DFT results

formula & space group & system & method & remark & result \\
\hline
Ru(0001) with no preadsorbed species & - & band of the Ru-N stretch of NH bonded to C and Ru (one mode per cell) at the reacting site after the step aniline → NHPh* + H* (aniline dissociates at a bond to H), 1.0 nm² cell & rev-vdW-DF2 & the product may have lower forms & average length of the bonds undergoing the stretching vibration 2.123 Å \\
MgCl2 surface with (10-14) orientation & - & reaction Mg* + 2 Cl* + 2 CH4(g) → Mg vacancy + Mg(CH3)2(g) + 2 HCl(g) at a top Mg atom (originally bonded to 5 Cl), 1.56 nm² cell & HSE06-D3(BJ)//r2SCAN+rVV10 & r2SCAN+rVV10 missed its lab check on which materials etch & overall energy of reaction per atom etched 8.02 eV \\
planar-constrained hexagonal h-AlN with 8.33% of the cations replaced by B & - & clamped to the wurtzite phase's (0001) plane at +1% biaxial strain, one quasi-random Al44B4N48 cell & r2SCAN+rVV10 & not checked against measurements & total energy relative to the wurtzite-structure film 341.3 meV per formula unit \\
free-standing 1T-SnS2 monolayer with B at the Sn site & - & - & dielectric-dependent range-separated hybrid r2SCAN & a further charge may be stable & thermodynamically stable charge state with the Fermi level at mid-gap 1 e; upper limit of the stable charge-state range 2 e; most negative stable charge state -1 e \\
isolated neutral Zn–Tc diatomic system & - & lowest electronic state found, head-on collision, by centre-of-mass energy & scalar-relativistic PBE0 & not checked against measurements & minimum interatomic separation R_min in a collision at 1000 eV 0.610 Å; minimum interatomic separation R_min in a collision at 3000 eV 0.4354 Å \\
the gas-phase dissociative electron attachment e⁻ + Ge(GeH3)Cl3 → GeCl3⁻ + GeH3 & - & - & ωB97M-V//ωB97X-D3(BJ) & not checked against measurements & Eth (thermochemical, 0 K) -1.05 eV \\
Cu & Fm-3m, No. 225 & (111) cleavage through a layer of substitutional Ni on Cu sites, 4.52 Ni per nm² or 1 per 4 primitive cells of the plane, neutral cell, cut between atomic planes 2.06 Å apart & DFT (r2SCAN) & - & decohesion stress at 0.25 Å opening without atomic relaxation 20.4 GPa; decohesion stress at 0.45 Å opening without atomic relaxation 23.9 GPa; decohesion stress at 0.65 Å opening without atomic relaxation 22.8 GPa; decohesion stress at 0.9 Å opening without atomic relaxation 18.9 GPa; decohesion stress at 1.4 Å opening without atomic relaxation 11.1 GPa; decohesion stress at 2.2 Å opening without atomic relaxation 4.24 GPa \\
fluorine-functionalized amorphous Al2O3 at a coverage of 7.2 F/nm² & - & reaction F* + HfCl4 → Cl* + HfFCl3, 1.11 nm² cell & ωB97M-V//r2SCAN+rVV10 & r2SCAN+rVV10 missed its lab check on barriers; a higher saddle may lie on the way; a lower path may exist; includes a rearrangement of the surface; one patch of a glass that a learned potential made; other bonds change too; the saddle may be that of another motion; the slab has a lower form & transition-state energy relative to the adsorbed state 0.95 eV \\
Si–O bond-breaking reaction of the SiO2 model cluster Si(OSiH3)2(OH)-OSiH3 with HF and AcOH in water & - & 3 further explicit waters, etchant at 1 mol/L, its parts already together, an alternative to the lowest path found, associative path & ωB97M-V/C-PCM//B3LYP-D4 & this method missed its lab check & overall free-energy barrier ΔG‡ (25 °C, largest climb from the reactants or any earlier minimum) 59.7 kJ mol⁻¹ \\
amorphous In-Ga oxide (In:Ga = 1:1) & - & O atom (bonded to 4 In; 3.23 Å from the defect) at an O vacancy holding one H (charge +1; as H on metal; the missing O was bonded to 2 In and 1 Ga; nearest metals In at 1.8 Å, In at 2.0 Å, Ga at 2.8 Å, In at 3.6 Å and Ga at 3.7 Å) & HSE06 on r2SCAN geometries & such values missed their lab check; a learned potential made the glass; includes a lasting rearrangement of the glass & ¹⁷O NMR quadrupolar coupling parameter C_Q -3.74 MHz \\
wurtzite-structure GaN with 4.17% of its cation sites occupied by Nd & - & stress-free, one quasi-random Ga46Nd2N48 cell & DFT (PBEsol) & not checked against measurements & lattice constant a 3.212 Å; c-axis length 5.221 Å \\
SiC & P6_3mc, No. 186 & 4H polytype, in uniaxial strain normal to (10-10), lateral lattice held & DFT (PBEsol) & not checked against measurements & theoretical strength in uniaxial strain, taken at the first true-stress peak 51.4 GPa; engineering tensile strain at peak stress 18 % \\
Al-W co-doped m-Hf0.5Zr0.5O2 (P21/c), 12.5 cat% Al and 6.25 cat% W & - & stress-free, one quasi-random Hf13Zr13Al4W2O64 cell & r2SCAN+rVV10 & - & ECN(W) 5.5; mean bond length at W sites 1.923 Å; ECN(O) 3.1; mean bond length at O sites 2.073 Å \\
tetragonal (P42/nmc) ZrO2 with Gd on 3.12% of the cation sites, Sc on 3.12% of the cation sites and compensating vacancies on 1.56% of the O sites & - & stress-free, one quasi-random Zr30GdScO63 cell & r2SCAN+rVV10 & - & mass per unit volume 6.091 g cm⁻³; effective phonon frequency of the polar modes 216 1/cm \\
the gas-phase dissociative ionization e⁻ + GeEt4 → GeEt3 + C2H5⁺ + 2 e⁻ & - & - & B2GP-PLYP-D3(BJ)//ωB97X-D3(BJ) & not checked against measurements & Eth (thermochemical, 0 K) 11.34 eV \\
θ-CuAl2(001), Al-terminated: cyclo[CH2CHCHCHCHCHCHCH]* → cyclo[CCHCH2CHCHCHCHCH]* + H* & - & - & rev-vdW-DF2 & the surface itself rearranges & C-H separation at the saddle point for the dissociating bond 1.47 Å; magnitude of the imaginary vibrational wavenumber at the saddle point, slab kept rigid 933 1/cm; net charge on the adsorbate at the saddle point (Bader partitioning) -2.74 e; change in forward activation energy on including zero-point energy -0.24 eV \\